Calculated properties

Compound  Symmetry  Case  Method  Result
Hg2CdTe3  -  slab cut parallel to the (010) plane, t_film ≈ 14 Å, surface ∥ parent {110}_cubic, outermost Te → Se  r²SCAN  electron affinity 4.8 eV
Ti2ZrN2O  I4mm  (110) face, 6.6-Å-thick slab  GGA-PBEsol  work function φ 2.4 eV